{"formula": "Ba₈PdAu₃", "sg": "#166", "xc": "r²SCAN+rVV10", "net spin moment (with spin-orbit coupling) [μB per formula unit]": 0.30}
{"formula": "Y₆IrTe₅", "sg": "#12", "xc": "r²SCAN+rVV10", "net spin moment (with spin-orbit coupling) [μB per formula unit]": 0.27}